{"compound": "Pb3CdS2Se2", "space_group": "R3m", "method": "PET-OMAD-S (machine-learned potential)", "elastic stiffness c44 [GPa]": 30.80, "ν_VRH": 0.339, "polycrystalline longitudinal sound velocity [km s⁻¹]": 3.239, "speed of sound (shear waves, polycrystal) [km s⁻¹]": 1.597, "Debye temperature from elastic constants [K]": 181.6}
{"compound": "Ag3P", "space_group": "Pmmn", "method": "r2SCAN-L", "electronic density of states near the Fermi level (within about 0.2 eV) [states/eV per atom]": 0.186}
{"compound": "ZnCd2C3N6", "space_group": "#12", "system": "-1% biaxial strain in the (010) plane", "method": "r2SCAN", "elastic strain energy [meV atom⁻¹]": 1.756, "direction-averaged in-plane stress σ_ip (positive for tension) [GPa]": -2.304}
{"compound": "InBN2", "space_group": "P-4m2", "method": "PET-MAD-S 1.6+D3(BJ) (machine-learned potential)", "arithmetic mean of the Voigt and Reuss shear moduli [GPa]": 101.4, "Hill Young's modulus E_H [GPa]": 264.6, "elastic stiffness c11 [GPa]": 397.0, "elastic stiffness c12 [GPa]": 72.22, "elastic stiffness c13 [GPa]": 168.4, "elastic stiffness c33 [GPa]": 455.1}
{"compound": "MgCd2Hg2Se5", "space_group": "#119", "method": "r2SCAN+rVV10+SOC", "directionally averaged hole effective mass (harmonic mean) [m_0]": 0.153}
{"compound": "BaAlGaTe4", "space_group": "#111", "method": "HISS", "V/N [Å³/atom]": 35}
{"compound": "Cu3Au-type TiPt3", "system": "at 12 GPa", "method": "r2SCAN", "electronic density of states near the Fermi level (within about 0.2 eV) [states/eV per atom]": 0.346, "Fermi velocity averaged over the Fermi surface [10⁵ m/s]": 2.950}
{"compound": "In2Al5P3Sb4", "space_group": "R3m", "method": "SevenNet-0 (machine-learned potential)", "remark": "without LO-TO splitting", "highest phonon wavenumber at q = 0 (without LO–TO splitting) [cm⁻¹]": 423}
{"compound": "Mg2Nb2Se7", "space_group": "#12", "method": "MS1", "m_e* [m_0]": 0.31}
{"compound": "Cd4SSe3", "space_group": "Pmn21", "system": "at 1.5 GPa", "method": "OFR2", "computed minimum vertical band gap [eV]": 0.915}
{"compound": "CdHgSeTe", "space_group": "#6", "system": "+1.6% uniaxial strain along [001]", "method": "WC", "V/N [Å³/atom]": 32}
{"compound": "ScAuAg", "space_group": "P4/mmm", "method": "LDA", "electronic density of states near the Fermi level (within about 0.4 eV) [states/eV per atom]": 0.354}
{"compound": "CsKS", "space_group": "#166", "method": "PET-OMAD-S (machine-learned potential)", "elastic stiffness c44 [GPa]": 9.57, "ν_VRH": 0.313, "polycrystalline longitudinal sound velocity [km s⁻¹]": 3.005, "speed of sound (shear waves, polycrystal) [km s⁻¹]": 1.569, "Debye temperature from elastic constants [K]": 155.6}
{"compound": "Cr3Mo2WB6", "space_group": "C2", "system": "on the lattice of Ta3Mo2WB6", "method": "PBEsol", "lowest q = 0 optical phonon frequency ν_opt (minus sign if imaginary) [cm⁻¹]": 133.3}
{"compound": "Zr2Ti3Al", "space_group": "#166", "method": "SevenNet-0 (machine-learned potential)", "arithmetic mean of the Voigt and Reuss shear moduli [GPa]": 14.33, "Hill Young's modulus E_H [GPa]": 40.97, "elastic stiffness c11 [GPa]": 117.2, "elastic stiffness c12 [GPa]": 96.04, "elastic stiffness c13 [GPa]": 84.56, "elastic stiffness c33 [GPa]": 116.4}
{"compound": "BaAl2SnO6", "space_group": "R-3", "method": "HSE06", "computed E_g [eV]": 5.2}